Computed values

## 2H-silicon carbide in P63mc, wurtzite input cell
SevenNet-0 (machine-learned potential) results
energy relative to the R3m structure: -658.2 meV/atom